Computed values

- Ir₂Pt₂GeSi₃ (space group #6): r2SCAN distance from iridium to the closest atom in its first coordination shell 2.390 Å, longest Ir bond length in the first coordination shell 3.080 Å